Calculated properties

amorphous InGaZnO4 containing an H_i defect, averaged over samples
functional: HSE06 hybrid DFT
remark: a learned potential made the glass; not checked against measurements; the RPA puts such levels lower in energy; some of its traps are shallow in r2SCAN, and may ionise in a larger cell
EC − ε(+1/-1) with each charge state at its lowest-energy site: -0.56 eV